DFT results

formula  space group  theory  absorption cross section per unit volume of a small sphere in water from 400 to 700 nm [μm²/μm³]  absorption cross section per unit volume of a small sphere in water from 700 to 1350 nm [μm²/μm³]
SnRuLa  Pnma  r2SCAN  13  4.7